First-principles data

Mg3PtAl3Ge2(10-10) surface [P-62m] (17.5 Å film) was studied in r2SCAN+SOC, where its surface energy equals 1.0 J/m².